DFT results

monoclinic CdRhBa2 (P21/m, monoclinic) by r²SCAN => cell volume per atom 34.3 Å3/atom
hexagonal Ga4Pt2Sc (P63/mmc, hexagonal) by r²SCAN => cell volume per atom 16.9 Å3/atom
Zn2SnAs2I2 (P-4m2) by r2SCAN+rVV10 => cell volume per atom 29.6 Å3/atom
NaBi3 (Pmmm) by r2SCAN+rVV10 => cell volume per atom 31.2 Å3/atom
tetragonal ZnTl2SiSe4 (I-42m, tetragonal) by HSE => cell volume per atom 26.6 Å3/atom
Pb2HfGeO6 (R3m) by r²SCAN => cell volume per atom 12.6 Å3/atom
triclinic Ti7La4Pb4O24 (P1, triclinic) by r2SCANh => cell volume per atom 12.3 Å3/atom
triclinic Sr3WO6 (tristrontium tungstate) (P1, triclinic) by r2SCAN+U => cell volume per atom 14.3 Å3/atom
tetragonal SnZn2SiAs4 (I-4, tetragonal) by HSE => cell volume per atom 23.5 Å3/atom
K5Sr2O2 (P4/mmm) by BEEF-vdW => cell volume per atom 50.2 Å3/atom
monoclinic Nb3CsSe3 (P21/m, monoclinic) by r²SCAN => cell volume per atom 27.9 Å3/atom
orthorhombic Nb2ZrSc3N6 (Cmcm, orthorhombic) by GGA-PBEsol => cell volume per atom 10.9 Å3/atom
hexagonal OsAc3 (P6322, hexagonal) by r²SCAN => cell volume per atom 40.1 Å3/atom
orthorhombic GaNaTe2 (Pna21, orthorhombic) by r²SCAN => cell volume per atom 34.3 Å3/atom
rhombohedral PbFrF3 (R3m, rhombohedral) by r2SCAN+rVV10 => cell volume per atom 22.2 Å3/atom
ruthenarsenite (ruthenium monoarsenide) by r²SCAN => cell volume per atom 15.2 Å3/atom
rhombohedral Ge2O3 (R-3c, rhombohedral) by HSE => cell volume per atom 17.2 Å3/atom
orthorhombic ZnCdSbAs (P212121, orthorhombic) by r²SCAN => cell volume per atom 24.2 Å3/atom
rhombohedral V3Bi3O11 (R-3, rhombohedral) by r²SCAN => cell volume per atom 11.9 Å3/atom
rhombohedral CaSiB2O6 (R-3, rhombohedral) by r²SCAN => cell volume per atom 9.4 Å3/atom
monoclinic Se2S (P21/c, monoclinic) by r²SCAN => cell volume per atom 29.2 Å3/atom
triclinic S2AsCl3 (P-1, triclinic) by rev-vdW-DF2 => cell volume per atom 29.1 Å3/atom
orthorhombic ZnSc3B5 (Cmcm, orthorhombic) by GGA-PBEsol => cell volume per atom 10.9 Å3/atom
triclinic Os3ReBaSi4 (P1, triclinic) by r²SCAN => cell volume per atom 18.0 Å3/atom